Calculated properties

crystal; space group; case; functional; result
RuSi; Immm; (011) surface, ending in Si over Ru; r2SCAN; surface energy γ 1.8 J/m²
(100) zircon-type ScAsO4 surface; -; O-terminated, with ScAsO2 beneath, from the bulk band edges; HSE06; EA 3.2 eV